Computed values

formula, space group, theory, remark, result
MgCu2GeSe4, I-42m, DFT-PBEsol, -, lowest optical phonon at the zone centre (negative if imaginary) 52.32 cm⁻¹
V2MgO6, C2/m, DFT-r2SCAN, doubtful: a label or description may not fit the structure that was computed, lowest optical phonon at the zone centre (negative if imaginary) 107.5 cm⁻¹; mean electronic relative permittivity 3.886
Co2ZrCa, P4/mmm, PET-OMat-S (machine-learned potential), -, lowest optical phonon at the zone centre (negative if imaginary) 110.7 cm⁻¹
InLaAgSr, P4mm, DFT-HSE06, -, lowest optical phonon at the zone centre (negative if imaginary) 72.58 cm⁻¹